Simulation summary

[r2SCAN] 4H-SiC, P-on-C substitution next to a vanadium-on-Si substitution, in its lowest form at each charge (remark: not checked against measurements): transition level above valence band (+2/+1) = 0.55 eV, pressure coefficient of the transition level's height above the valence band (+2/+1) = 9 meV/GPa, pressure coefficient of the transition level's depth below the conduction band (+2/+1) = -7 meV/GPa
[HSE06] wurtzite GaN in P63mc, B on Ga's site next to interstitial Be, in its lowest form at each charge (remark: not checked against measurements): transition level above valence band (+2/0) = 2.88 eV, pressure coefficient of the transition level's height above the valence band (+2/0) = 16 meV/GPa, pressure coefficient of the transition level's depth below the conduction band (+2/0) = 22 meV/GPa
[r2SCAN+rVV10 on r2SCAN geometries] amorphous GeS2 with one added Al atom, mean over cells' lowest sites (remark: not checked against measurements; a learned potential made the glass; the guest binds to a flaw of the glass in some cells; charge or spin leaves the guest in some cells; a charge between them is left out, as it didn't stay on the guest; inside a band): transition level above valence band (+3/+1) = -0.59 eV
[G0W0 from r2SCAN + r2SCAN relaxation energies] ordered Hf0.5Zr0.5O2 in Cmmm, No. 65, Ag_Zr center (remark: less sure for a partly filled d or f shell; the host's gap may be too narrow; not converged with the cell's size; not checked against measurements): transition level above valence band (-2/-3) = 2.86 eV